Calculated properties

1. CaHgGe (P4/nmm): r2SCAN electronic DOS in a window of about ±0.2 eV centered on the Fermi energy 0.226 states/eV per atom, energy per atom referenced to the P63/mmc structure 90.33 meV atom⁻¹
2. orthorhombic Mo2CoB2 (#71): LDA electronic DOS in a window of about ±0.2 eV centered on the Fermi energy 0.538 states/eV per atom